DFT results

NaIO2F2 [Cmcm] / PBEsol (remark: doubtful) / m<sub>e</sub>*: 1.80 mₑ
Li<sub>8</sub>PbO<sub>6</sub> [R-3, rhombohedral], uniaxially strained by -0.8% along [0001] / PBEsol / m<sub>e</sub>*: 0.68 mₑ
Ca<sub>6</sub>P<sub>3</sub>Br<sub>2</sub>Cl [P31m, trigonal] / PBEsol / m<sub>e</sub>*: 0.76 mₑ
ScInO<sub>3</sub> [P6<sub>3</sub>/mmc, hexagonal] / PBEsol / m<sub>e</sub>*: 0.29 mₑ
ordered Hf<sub>0.5</sub>Ti<sub>0.5</sub>O<sub>2</sub> [P2<sub>1</sub>/m, monoclinic] / r2SCAN (remark: doubtful) / m<sub>e</sub>*: 2.75 mₑ
Ba<sub>2</sub>PbZr<sub>3</sub>O<sub>9</sub> [P4/mmm, tetragonal] / LDA (remark: doubtful) / m<sub>e</sub>*: 0.58 mₑ
Sr2BiNbO6 [I4/m] / PBE / m<sub>e</sub>*: 0.55 mₑ
BaAlBO<sub>3</sub>F<sub>2</sub> [P-62c, hexagonal], uniaxially strained by -0.75% along [0001] / r2SCAN / m<sub>e</sub>*: 0.46 mₑ